intermetallic Sr2Zn2In3Ga3 (C2)
functional: r²SCAN
mean nearest-neighbour (NN) separation for indium: 2.677 Å
mean nearest-neighbour (NN) separation for gallium: 2.617 Å